G-phase Ta6Fe16Si7 in Fm-3m
functional: DFT (r2SCAN)
mean Bader basin volume (Ta): 15.1 Å³
mean Bader basin volume (Fe): 11.4 Å³
mean Bader basin volume (Si): 12.8 Å³